Relaxed structures from a DFT study of the reaction W(CO)5* → W(CO)4* + CO* (further dissociation; following W(CO)6 → W(CO)5* + CO*; the grafted W is bonded to three Co of the surface) on bare Co(0001)

They can include metastable forms and reference structures, such as a clean host or a free molecule. Learned potentials proposed many of the starting structures, and made any amorphous part.

A slab (C6Co64O6W, net moment 113.8 μB), relaxed in r2SCAN+rVV10 with the first 32 atoms held:
77
Lattice="9.8533 0 0 -4.9267 8.5332 0 0 0 22.5" pbc="T T F"
Co 0 1.422 6
Co 2.463 1.422 6
Co 4.927 1.422 6
Co 7.39 1.422 6
Co -1.232 3.555 6
Co 1.232 3.555 6
Co 3.695 3.555 6
Co 6.158 3.555 6
Co -2.463 5.689 6
Co 0 5.689 6
Co 2.463 5.689 6
Co 4.927 5.689 6
Co -3.695 7.822 6
Co -1.232 7.822 6
Co 1.232 7.822 6
Co 3.695 7.822 6
Co 1.232 0.711 8.001
Co 3.695 0.711 8.001
Co 6.158 0.711 8.001
Co 8.622 0.711 8.001
Co 0 2.844 8.001
Co 2.463 2.844 8.001
Co 4.927 2.844 8.001
Co 7.39 2.844 8.001
Co -1.232 4.978 8.001
Co 1.232 4.978 8.001
Co 3.695 4.978 8.001
Co 6.158 4.978 8.001
Co -2.463 7.111 8.001
Co 0 7.111 8.001
Co 2.463 7.111 8.001
Co 4.927 7.111 8.001
Co 2.468 1.43 10.039
Co 4.931 1.423 10.038
Co -1.226 3.519 10.001
Co 3.691 3.553 10.048
Co -2.484 5.734 10.019
Co 4.917 5.686 10.05
Co 0.009 1.421 10.055
Co 7.395 1.419 10.056
Co 1.232 3.576 10.11
Co 6.167 3.561 10.052
Co 0.033 5.682 10.07
Co 2.45 5.692 10.125
Co -3.687 7.829 10.088
Co -1.23 7.809 10.066
Co 1.242 7.82 10.069
Co 3.685 7.817 10.061
Co -1.283 4.944 11.841
Co 3.686 0.708 11.944
Co 6.146 0.743 11.953
Co 8.635 0.733 11.954
Co 1.244 0.756 12.043
Co 2.459 2.839 12.041
Co 4.936 2.839 11.957
Co -0.012 2.874 12.019
Co 7.402 2.86 11.987
Co 3.744 4.964 12.005
Co 6.178 4.989 11.972
Co -0.004 7.115 12.03
Co 4.92 7.1 12.013
Co 2.482 7.147 12.063
Co -2.449 7.106 12.213
Co 1.251 4.958 12.291
C -3.744 7.906 13.44
C 2.611 4.115 13.463
C 1.098 6.468 13.792
W -0.766 5.629 14.088
O 2.086 7.081 14.143
O 2.911 4.13 14.602
O -3.978 7.95 14.594
C -2.575 5.083 14.916
C -0.996 7.332 15.1
O 6.3 4.833 15.451
C 0.103 4.661 15.628
O -1.079 8.329 15.659
O 0.595 4.105 16.497

A slab (C6Co64O6W, net moment 114 μB), relaxed in r2SCAN+rVV10 with the first 32 atoms held:
77
Lattice="9.8533 0 0 -4.9267 8.5332 0 0 0 22.5" pbc="T T F"
Co 0 1.422 6
Co 2.463 1.422 6
Co 4.927 1.422 6
Co 7.39 1.422 6
Co -1.232 3.555 6
Co 1.232 3.555 6
Co 3.695 3.555 6
Co 6.158 3.555 6
Co -2.463 5.689 6
Co 0 5.689 6
Co 2.463 5.689 6
Co 4.927 5.689 6
Co -3.695 7.822 6
Co -1.232 7.822 6
Co 1.232 7.822 6
Co 3.695 7.822 6
Co 1.232 0.711 8.001
Co 3.695 0.711 8.001
Co 6.158 0.711 8.001
Co 8.622 0.711 8.001
Co 0 2.844 8.001
Co 2.463 2.844 8.001
Co 4.927 2.844 8.001
Co 7.39 2.844 8.001
Co -1.232 4.978 8.001
Co 1.232 4.978 8.001
Co 3.695 4.978 8.001
Co 6.158 4.978 8.001
Co -2.463 7.111 8.001
Co 0 7.111 8.001
Co 2.463 7.111 8.001
Co 4.927 7.111 8.001
Co 1.216 3.565 10.037
Co 3.704 3.565 10.037
Co -0.01 5.696 10.033
Co 2.46 5.713 10.033
Co 4.929 5.696 10.032
Co 1.224 7.837 10.044
Co 3.695 7.837 10.044
Co 0.003 1.439 10.062
Co 2.46 1.412 10.054
Co 4.915 1.438 10.061
Co 7.386 1.453 10.085
Co -1.248 3.545 10.102
Co 6.166 3.545 10.102
Co -2.468 5.704 10.1
Co -3.686 7.82 10.08
Co -1.249 7.819 10.082
Co 2.461 2.86 11.907
Co 1.252 5.01 11.924
Co 3.67 5.01 11.925
Co 1.228 0.69 12.028
Co 3.695 0.69 12.03
Co 6.166 0.719 11.96
Co 8.607 0.719 11.959
Co 0.05 2.819 12.019
Co 4.871 2.82 12.022
Co -1.177 4.996 12.018
Co 6.099 4.997 12.021
Co 0.01 7.111 11.966
Co 2.461 7.143 11.971
Co 4.912 7.112 11.965
Co 7.387 2.907 12.221
Co -2.465 7.102 12.206
C 2.461 0.06 13.454
C -0.886 3.717 13.763
C 5.808 3.722 13.764
O 0.064 3.041 14.092
O 4.855 3.051 14.094
W -2.463 4.966 14.258
O 2.46 0.319 14.608
C -1.047 6.205 15.102
C 5.976 6.205 15.104
O -0.248 6.848 15.602
O 5.177 6.848 15.605
C 7.391 3.856 15.929
O 7.392 3.17 16.843

A slab (C6Co64O6W, net moment 114 μB), relaxed in r2SCAN+rVV10 with the first 32 atoms held:
77
Lattice="9.8533 0 0 -4.9267 8.5332 0 0 0 22.5" pbc="T T F"
Co 0 1.422 6
Co 2.463 1.422 6
Co 4.927 1.422 6
Co 7.39 1.422 6
Co -1.232 3.555 6
Co 1.232 3.555 6
Co 3.695 3.555 6
Co 6.158 3.555 6
Co -2.463 5.689 6
Co 0 5.689 6
Co 2.463 5.689 6
Co 4.927 5.689 6
Co -3.695 7.822 6
Co -1.232 7.822 6
Co 1.232 7.822 6
Co 3.695 7.822 6
Co 1.232 0.711 8.001
Co 3.695 0.711 8.001
Co 6.158 0.711 8.001
Co 8.622 0.711 8.001
Co 0 2.844 8.001
Co 2.463 2.844 8.001
Co 4.927 2.844 8.001
Co 7.39 2.844 8.001
Co -1.232 4.978 8.001
Co 1.232 4.978 8.001
Co 3.695 4.978 8.001
Co 6.158 4.978 8.001
Co -2.463 7.111 8.001
Co 0 7.111 8.001
Co 2.463 7.111 8.001
Co 4.927 7.111 8.001
Co -0.012 1.415 10.044
Co 2.458 1.417 10.032
Co 1.208 3.547 10.033
Co 3.692 3.543 10.037
Co -1.249 3.556 10.045
Co -0.011 5.694 10.033
Co 2.448 5.698 10.038
Co 4.94 1.422 10.101
Co 7.361 1.411 10.085
Co 6.138 3.559 10.06
Co -2.469 5.706 10.081
Co 4.934 5.698 10.054
Co -3.689 7.816 10.081
Co -1.247 7.819 10.1
Co 1.233 7.841 10.101
Co 3.68 7.812 10.062
Co 2.423 2.851 11.924
Co 1.214 4.945 11.924
Co 3.68 4.972 11.908
Co 1.224 0.725 11.965
Co 8.608 0.719 11.959
Co 3.648 0.753 12.02
Co -0.029 2.832 11.971
Co 7.387 2.835 11.96
Co 4.919 2.905 12.022
Co -1.227 4.97 11.965
Co 6.177 4.988 12.03
Co 0.011 7.055 12.018
Co 2.51 7.081 12.019
Co 4.943 7.126 12.03
Co 6.103 0.683 12.216
Co -2.458 7.117 12.206
C 6.102 6.367 13.456
C 4.611 1.639 13.765
C 1.261 7.436 13.764
O 4.716 2.8 14.094
O 2.321 6.95 14.092
W -0.608 8.182 14.258
O 5.882 6.239 14.61
C 2.54 0.259 15.104
C -0.974 6.336 15.102
O 1.584 0.629 15.605
O -1.134 5.323 15.602
C 5.282 0.201 15.928
O 5.879 0.544 16.841

A slab (C6Co64O6W, net moment 114.1 μB), relaxed in r2SCAN+rVV10 with the first 32 atoms held:
77
Lattice="9.8533 0 0 -4.9267 8.5332 0 0 0 22.5" pbc="T T F"
Co 0 1.422 6
Co 2.463 1.422 6
Co 4.927 1.422 6
Co 7.39 1.422 6
Co -1.232 3.556 6
Co 1.232 3.556 6
Co 3.695 3.556 6
Co 6.158 3.556 6
Co -2.463 5.689 6
Co 0 5.689 6
Co 2.463 5.689 6
Co 4.927 5.689 6
Co -3.695 7.822 6
Co -1.232 7.822 6
Co 1.232 7.822 6
Co 3.695 7.822 6
Co 1.232 0.711 8.001
Co 3.695 0.711 8.001
Co 6.158 0.711 8.001
Co 8.622 0.711 8.001
Co 0 2.844 8.001
Co 2.463 2.844 8.001
Co 4.927 2.844 8.001
Co 7.39 2.844 8.001
Co -1.232 4.978 8.001
Co 1.232 4.978 8.001
Co 3.695 4.978 8.001
Co 6.158 4.978 8.001
Co -2.463 7.111 8.001
Co 0 7.111 8.001
Co 2.463 7.111 8.001
Co 4.927 7.111 8.001
Co -0.01 1.428 10.034
Co 6.159 3.555 10.027
Co 2.463 1.418 10.061
Co 4.927 1.414 10.087
Co 7.377 1.412 10.063
Co -1.23 3.572 10.063
Co 1.231 3.556 10.052
Co 3.683 3.569 10.057
Co -2.456 5.693 10.086
Co -0.012 5.688 10.064
Co 2.467 5.687 10.058
Co 4.909 5.693 10.057
Co -3.691 7.825 10.062
Co -1.248 7.832 10.08
Co 1.226 7.832 10.064
Co 3.694 7.823 10.052
Co 7.386 2.847 11.94
Co 4.915 2.875 11.947
Co 6.125 4.972 11.946
Co 1.216 0.72 12.006
Co 8.632 0.715 11.96
Co 0.002 2.834 11.96
Co 2.437 2.826 11.981
Co 1.233 4.981 11.957
Co 0 7.111 11.962
Co 2.462 7.109 11.957
Co 4.93 7.143 11.981
Co 3.702 0.746 12.07
Co 6.184 0.725 12.083
Co -1.231 4.949 12.082
Co 3.684 4.984 12.096
Co -2.489 7.086 12.07
C 4.53 0.67 13.824
C 4.082 4.748 13.78
C -2.004 6.41 13.826
O 5.637 0.982 14.183
O -1.718 5.295 14.184
W -2.341 8.462 14.24
O 4.351 4.587 14.89
C 2.135 1.767 15.028
C -4.155 7.924 15.028
O 1.862 2.767 15.511
O 4.698 7.653 15.512
C -1.432 7.942 15.943
O -0.856 7.613 16.876

A slab (C6Co64O6W, net moment 114.1 μB), relaxed in r2SCAN+rVV10 with the first 32 atoms held:
77
Lattice="9.8533 0 0 -4.9267 8.5332 0 0 0 25" pbc="T T F"
Co 0 1.422 6
Co 2.463 1.422 6
Co 4.927 1.422 6
Co 7.39 1.422 6
Co -1.232 3.556 6
Co 1.232 3.556 6
Co 3.695 3.556 6
Co 6.158 3.556 6
Co -2.463 5.689 6
Co 0 5.689 6
Co 2.463 5.689 6
Co 4.927 5.689 6
Co -3.695 7.822 6
Co -1.232 7.822 6
Co 1.232 7.822 6
Co 3.695 7.822 6
Co 1.232 0.711 8.001
Co 3.695 0.711 8.001
Co 6.158 0.711 8.001
Co 8.622 0.711 8.001
Co 0 2.844 8.001
Co 2.463 2.844 8.001
Co 4.927 2.844 8.001
Co 7.39 2.844 8.001
Co -1.232 4.978 8.001
Co 1.232 4.978 8.001
Co 3.695 4.978 8.001
Co 6.158 4.978 8.001
Co -2.463 7.111 8.001
Co 0 7.111 8.001
Co 2.463 7.111 8.001
Co 4.927 7.111 8.001
Co -0.011 1.428 10.034
Co 6.159 3.556 10.027
Co 2.461 1.418 10.062
Co 4.926 1.415 10.087
Co 7.376 1.413 10.063
Co -1.231 3.571 10.063
Co 1.229 3.557 10.051
Co 3.682 3.57 10.057
Co -2.457 5.693 10.087
Co -0.013 5.689 10.064
Co 2.466 5.686 10.057
Co 4.908 5.693 10.057
Co -3.692 7.825 10.061
Co -1.249 7.832 10.08
Co 1.226 7.832 10.063
Co 3.694 7.823 10.053
Co 7.386 2.847 11.94
Co 4.915 2.875 11.948
Co 6.125 4.972 11.947
Co 1.214 0.72 12.006
Co 8.631 0.715 11.961
Co 0.001 2.834 11.96
Co 2.436 2.827 11.981
Co 1.232 4.981 11.958
Co -0.001 7.112 11.962
Co 2.46 7.109 11.958
Co 4.928 7.143 11.981
Co 3.7 0.747 12.069
Co 6.182 0.724 12.084
Co -1.232 4.948 12.083
Co 3.683 4.984 12.096
Co -2.491 7.086 12.07
C 4.529 0.677 13.822
C 4.085 4.743 13.778
C -2.005 6.409 13.824
O 5.635 0.996 14.181
O -1.717 5.295 14.183
W -2.34 8.462 14.24
O 4.356 4.58 14.887
C 2.135 1.765 15.031
C -4.153 7.923 15.027
O 1.861 2.763 15.518
O 4.699 7.652 15.511
C -1.426 7.938 15.94
O -0.85 7.608 16.871

A slab (C6Co64O6W, net moment 114.1 μB), relaxed in r2SCAN+rVV10 with the first 32 atoms held:
77
Lattice="9.8533 0 0 -4.9267 8.5332 0 0 0 25" pbc="T T F"
Co 0 1.422 6
Co 2.463 1.422 6
Co 4.927 1.422 6
Co 7.39 1.422 6
Co -1.232 3.556 6
Co 1.232 3.556 6
Co 3.695 3.556 6
Co 6.158 3.556 6
Co -2.463 5.689 6
Co 0 5.689 6
Co 2.463 5.689 6
Co 4.927 5.689 6
Co -3.695 7.822 6
Co -1.232 7.822 6
Co 1.232 7.822 6
Co 3.695 7.822 6
Co 1.232 0.711 8.001
Co 3.695 0.711 8.001
Co 6.158 0.711 8.001
Co 8.622 0.711 8.001
Co 0 2.844 8.001
Co 2.463 2.844 8.001
Co 4.927 2.844 8.001
Co 7.39 2.844 8.001
Co -1.232 4.978 8.001
Co 1.232 4.978 8.001
Co 3.695 4.978 8.001
Co 6.158 4.978 8.001
Co -2.463 7.111 8.001
Co 0 7.111 8.001
Co 2.463 7.111 8.001
Co 4.927 7.111 8.001
Co -0.008 1.427 10.034
Co 6.158 3.555 10.032
Co 2.464 1.416 10.061
Co 4.928 1.415 10.093
Co 7.378 1.411 10.063
Co -1.228 3.571 10.062
Co 1.233 3.557 10.052
Co 3.685 3.566 10.058
Co -2.455 5.69 10.091
Co -0.011 5.689 10.063
Co 2.468 5.687 10.052
Co 4.913 5.693 10.057
Co -3.688 7.825 10.06
Co -1.247 7.831 10.08
Co 1.226 7.833 10.063
Co 3.695 7.821 10.053
Co 7.389 2.845 11.938
Co 1.219 0.718 12.007
Co 8.634 0.713 11.961
Co 0.005 2.833 11.959
Co 2.437 2.824 11.981
Co 4.919 2.871 11.963
Co 1.236 4.982 11.955
Co 6.128 4.972 11.958
Co 0.003 7.109 11.964
Co 2.463 7.106 11.955
Co 4.931 7.142 11.98
Co 3.704 0.743 12.072
Co 6.186 0.725 12.084
Co -1.229 4.946 12.08
Co 3.682 4.984 12.079
Co -2.487 7.085 12.069
C 4.23 4.557 13.688
C 4.532 0.662 13.826
C -1.991 6.407 13.821
O 5.641 0.969 14.182
O -1.708 5.293 14.182
W -2.339 8.457 14.242
O 4.546 4.3 14.772
C 2.126 1.758 15.034
C -4.137 7.86 15.027
O 1.855 2.758 15.52
O 4.728 7.533 15.503
C -1.423 7.942 15.943
O -0.839 7.618 16.873

A slab (C6Co64O6W, net moment 113.6 μB), relaxed in r2SCAN+rVV10 with the first 32 atoms held:
77
Lattice="9.8533 0 0 -4.9267 8.5332 0 0 0 25" pbc="T T F"
Co 0 1.422 6
Co 2.463 1.422 6
Co 4.927 1.422 6
Co 7.39 1.422 6
Co -1.232 3.556 6
Co 1.232 3.556 6
Co 3.695 3.556 6
Co 6.158 3.556 6
Co -2.463 5.689 6
Co 0 5.689 6
Co 2.463 5.689 6
Co 4.927 5.689 6
Co -3.695 7.822 6
Co -1.232 7.822 6
Co 1.232 7.822 6
Co 3.695 7.822 6
Co 1.232 0.711 8.001
Co 3.695 0.711 8.001
Co 6.158 0.711 8.001
Co 8.622 0.711 8.001
Co 0 2.844 8.001
Co 2.463 2.844 8.001
Co 4.927 2.844 8.001
Co 7.39 2.844 8.001
Co -1.232 4.978 8.001
Co 1.232 4.978 8.001
Co 3.695 4.978 8.001
Co 6.158 4.978 8.001
Co -2.463 7.111 8.001
Co 0 7.111 8.001
Co 2.463 7.111 8.001
Co 4.927 7.111 8.001
Co -0.007 1.434 10.031
Co -1.231 3.557 10.043
Co 6.154 3.556 10.036
Co -2.469 5.681 10.032
Co 2.469 1.432 10.059
Co 4.933 1.421 10.076
Co 7.377 1.415 10.062
Co 1.233 3.56 10.051
Co 3.683 3.584 10.08
Co 0.004 5.696 10.055
Co 2.474 5.69 10.069
Co 4.908 5.694 10.079
Co -3.693 7.83 10.065
Co -1.24 7.818 10.056
Co 1.227 7.833 10.086
Co 3.703 7.821 10.065
Co 6.155 4.966 11.95
Co 1.214 0.735 11.99
Co 3.702 0.699 12.007
Co 8.633 0.734 11.953
Co 0.013 2.847 11.961
Co 4.924 2.857 11.985
Co 7.391 2.853 11.95
Co -1.226 4.963 11.956
Co 1.224 4.974 11.96
Co -2.495 7.05 11.99
Co -0.017 7.1 12.005
Co 2.465 7.122 12.008
Co 6.184 0.717 12.074
Co 2.46 2.821 12.069
Co 4.934 7.14 12.083
Co 3.692 5.011 12.253
C 3.592 3.758 13.536
C 3.731 6.377 13.504
C 4.499 0.465 13.774
O 5.617 0.773 14.13
W -2.423 8.489 14.113
O 3.626 6.655 14.642
O 3.644 3.411 14.655
C -2.604 6.604 14.677
C 0.727 0.554 14.895
O -2.712 5.509 15.034
O -0.226 0.956 15.389
C 3.189 0.2 15.988
O 3.618 0.333 17.039

A slab (C6Co64O6W, net moment 113.8 μB), relaxed in r2SCAN+rVV10 with the first 32 atoms held:
77
Lattice="9.8533 0 0 -4.9267 8.5332 0 0 0 25" pbc="T T F"
Co 0 1.422 6
Co 2.463 1.422 6
Co 4.927 1.422 6
Co 7.39 1.422 6
Co -1.232 3.556 6
Co 1.232 3.556 6
Co 3.695 3.556 6
Co 6.158 3.556 6
Co -2.463 5.689 6
Co 0 5.689 6
Co 2.463 5.689 6
Co 4.927 5.689 6
Co -3.695 7.822 6
Co -1.232 7.822 6
Co 1.232 7.822 6
Co 3.695 7.822 6
Co 1.232 0.711 8.001
Co 3.695 0.711 8.001
Co 6.158 0.711 8.001
Co 8.622 0.711 8.001
Co 0 2.844 8.001
Co 2.463 2.844 8.001
Co 4.927 2.844 8.001
Co 7.39 2.844 8.001
Co -1.232 4.978 8.001
Co 1.232 4.978 8.001
Co 3.695 4.978 8.001
Co 6.158 4.978 8.001
Co -2.463 7.111 8.001
Co 0 7.111 8.001
Co 2.463 7.111 8.001
Co 4.927 7.111 8.001
Co 4.935 1.431 10.03
Co 6.161 3.556 10.037
Co -0.028 1.415 10.059
Co 2.452 1.414 10.068
Co 7.401 1.416 10.06
Co 1.236 3.548 10.052
Co -1.227 3.576 10.07
Co 3.683 3.566 10.068
Co -2.453 5.686 10.081
Co -0.008 5.689 10.075
Co 2.473 5.686 10.064
Co 4.909 5.689 10.062
Co -3.695 7.823 10.06
Co -1.236 7.824 10.062
Co 1.223 7.814 10.058
Co 3.69 7.831 10.07
Co 4.932 2.858 11.949
Co 1.212 0.708 12.027
Co 6.163 0.717 11.963
Co 3.745 0.755 11.975
Co 0.003 2.829 11.96
Co 2.447 2.81 12.01
Co 7.387 2.843 11.953
Co 1.225 4.966 11.957
Co 6.137 4.973 11.952
Co -2.477 7.101 12.034
Co -0.006 7.124 12.005
Co 2.444 7.098 11.971
Co 4.946 7.121 11.984
Co 8.612 0.7 12.108
Co -1.223 4.946 12.082
Co 3.686 4.973 12.104
C 8.365 0.378 13.813
C 3.693 4.85 13.847
C -1.912 6.469 13.77
O -1.658 5.343 14.145
W -2.283 8.512 14.126
C 4.322 0.888 14.599
O 8.236 0.155 14.934
O 5.313 1.406 14.91
C 1.51 1.462 14.915
O 3.698 4.765 14.994
O 0.852 2.269 15.399
C -2.13 7.808 16.003
O -2.016 7.378 17.057

A slab (C6Co64O6W, net moment 113.9 μB), relaxed in r2SCAN+rVV10 with the first 32 atoms held:
77
Lattice="9.8533 0 0 -4.9267 8.5332 0 0 0 25" pbc="T T F"
Co 0 1.422 6
Co 2.463 1.422 6
Co 4.927 1.422 6
Co 7.39 1.422 6
Co -1.232 3.556 6
Co 1.232 3.556 6
Co 3.695 3.556 6
Co 6.158 3.556 6
Co -2.463 5.689 6
Co 0 5.689 6
Co 2.463 5.689 6
Co 4.927 5.689 6
Co -3.695 7.822 6
Co -1.232 7.822 6
Co 1.232 7.822 6
Co 3.695 7.822 6
Co 1.232 0.711 8.001
Co 3.695 0.711 8.001
Co 6.158 0.711 8.001
Co 8.622 0.711 8.001
Co 0 2.844 8.001
Co 2.463 2.844 8.001
Co 4.927 2.844 8.001
Co 7.39 2.844 8.001
Co -1.232 4.978 8.001
Co 1.232 4.978 8.001
Co 3.695 4.978 8.001
Co 6.158 4.978 8.001
Co -2.463 7.111 8.001
Co 0 7.111 8.001
Co 2.463 7.111 8.001
Co 4.927 7.111 8.001
Co -0.059 1.446 10.008
Co 2.515 1.456 9.998
Co 6.155 3.556 10.049
Co -3.695 7.764 9.985
Co 4.924 1.422 10.08
Co 7.384 1.411 10.085
Co 1.233 3.547 10.074
Co -1.234 3.571 10.069
Co 3.693 3.574 10.094
Co -2.462 5.686 10.076
Co 0.001 5.703 10.067
Co 2.477 5.682 10.066
Co 4.907 5.683 10.091
Co -1.228 7.828 10.103
Co 1.22 7.81 10.063
Co 3.7 7.839 10.095
Co 1.244 0.699 11.703
Co 6.154 0.725 11.983
Co 0.003 2.833 12.02
Co 4.93 2.845 11.98
Co 7.384 2.842 11.973
Co -1.241 4.974 11.994
Co 1.222 4.963 11.967
Co 6.157 4.977 11.984
Co -2.485 7.126 12.035
Co 2.47 7.129 11.96
Co 3.64 0.716 12.086
Co 8.679 0.722 12.14
Co 2.42 2.814 12.078
Co 3.684 4.982 12.122
Co -0.004 7.113 12.097
Co 4.949 7.143 12.058
C -0.019 7.091 13.85
C 3.619 5.003 13.869
W 1.054 0.788 14.043
C 8.976 0.203 14.417
C 2.921 1.378 14.63
O 3.059 8.421 14.934
O 3.57 5.026 15.017
O -0.037 7.072 14.998
O 3.895 1.7 15.156
C 0.511 2.316 15.209
C -3.503 7.835 15.332
O 0.192 3.205 15.859
O -3.298 6.961 16.045
